Computed values

r2SCAN+rVV10 gives Cu2HgBe2O6 [P1] a formation energy of -1.36 eV atom⁻¹.

DFT (r2SCAN) gives Zr4V3CrAs4 [P21/m] a formation energy of -0.92 eV atom⁻¹.